- surface product of WCl$_5$ + N-H* → N-WCl$_4$* + HCl on a-Si$_3$N$_4$ with 4.3 NH$_2$ and 4.3 NH sites per square nanometer, reaction WCl4* + H2 → WHCl3* + HCl, 1.16 nm² of surface per supercell: HSE06-D3(BJ)//r²SCAN+rVV10 (remark: not checked against measurements; its edge-sharing tetrahedra may be unusually reactive; one patch of a glass that a learned potential made; the slab has a lower form) activation energy E$_a$ referenced to the adsorbed state 1.23 eV, apparent barrier (transition state vs. separated reactants) 1.16 eV, ΔE$_r$ for forming the adsorbed products from the non-interacting reactants 0.66 eV, overall energy change of reaction from isolated reactants to isolated products 1.13 eV, desorption energy of the gaseous by-product 0.48 eV
- TiSi (Pnma), Ti-Si divacancy: r2SCAN (remark: not checked against measurements; uses lower magnetic states in which it wasn't relaxed) migration volume along b -4.2 Å^3, Vineyard prefactor for migration along b 150 THz, modulus of the imaginary phonon frequency at the saddle-point configuration, jump along [010] 3.4 THz
- beryllium–arsenic neutral-atom pair in isolation, lowest state found, E(AB) − E(A) − E(B): scalar-relativistic CCSD(T) (remark: not checked against measurements) pair interaction energy at an interatomic distance of 0.1 Å 9244.6 eV, pair interaction energy at an interatomic distance of 0.125 Å 6417.4 eV, pair interaction energy at an interatomic distance of 0.15 Å 4645.3 eV, pair interaction energy at an interatomic distance of 0.2 Å 2640.4 eV, pair interaction energy at an interatomic distance of 0.25 Å 1637.9 eV, pair interaction energy at an interatomic distance of 0.3 Å 1093.9 eV
- amorphous InGaZnO4 (cooled at 3 K/ps), O atom (bonded to 2 In, 1 Ga and 1 Zn; 2.78 Å from the defect) at interstitial H (charge -1; as a hydroxyl; nearest metals In at 2.3 Å, Ga at 2.5 Å, In at 2.5 Å, Ga at 2.8 Å and Zn at 3.0 Å): r2SCAN (remark: such values missed their lab check; a learned potential made the glass; metals trap two of the electrons, and in HSE06 such forms are almost never as stable as charge +1) ¹⁷O quadrupole coupling C_Q (eQV_zz/h) -1.67 MHz, quadrupolar asymmetry 0.34
- an isolated pair of neutral Ne and Pt atoms, lowest electronic state found, relative to the separate atoms: scalar-relativistic LDA (remark: not checked against measurements; lacks spin-orbit coupling, which matters here) pair interaction energy at an interatomic distance of 2.6 Å -0.041 eV, pair interaction energy at an interatomic distance of 2.8 Å -0.050 eV
- amorphous indium gallium zinc oxide with an atomic ratio of In:Ga:Zn = 1:3:2, O atom (bonded to 1 In, 1 Ga and 1 Zn; 3.56 Å from the defect) at interstitial H (charge +1; as a hydroxyl; nearest metals Zn at 2.2 Å, Zn at 2.4 Å, Ga at 2.4 Å, Zn at 2.5 Å and Zn at 2.5 Å): r2SCAN (remark: not checked against measurements; a learned potential made the glass; without the cell's charged background, about 0.2 eV higher per unit of positive charge; with the core hole its sign may differ) initial-state chemical shift of the O 1s binding energy from its mean in the defect-free film -0.20 eV, initial-state O 1s core-level shift (CLS) from the same atom's binding energy in the pristine structure -0.02 eV
- e + MoO$_2$F$_2$ → F + MoO$_2$F+ + 2e (dissociative ionization, gas phase): CCSD(T)//ωB97X-D3(BJ) (remark: not checked against measurements; some of this molecule's thresholds have a large triples correction) thermodynamic threshold (T = 0 K) 15.11 eV
- V_O + 2F near the interface of a-Al$_2$O$_3$ on bixbyite In$_2$O$_3$(001), 2.4 Å deep in bixbyite-phase In$_2$O$_3$, relative to interface 1: HSE06 (remark: one site in one model; not checked against measurements) E$_b$ relative to 2 free F atoms (positive if bound), at fixed charge q = 0 9.13 eV, binding energy (positive if bound) relative to 2 free F atoms (Fermi level at the VBM of bixbyite In2O3) 3.58 eV, binding energy (positive if bound) relative to 2 free F atoms (Fermi level at mid-gap of bixbyite In2O3) 6.19 eV, binding energy (positive if bound) relative to 2 free F atoms (Fermi level at the CBM of bixbyite In2O3) 8.79 eV